Compound & Theory & d$_{min}$ (film–substrate) [angstrom] & Dipole-induced potential shift at the interface [eV] \\
\hline
tetragonal TiAlN$_2$(001) [rock salt (100)] on an orthorhombic Sc$_2$Se$_3$(111) substrate & r2SCAN+rVV10 & 2.55 & -3.38 \\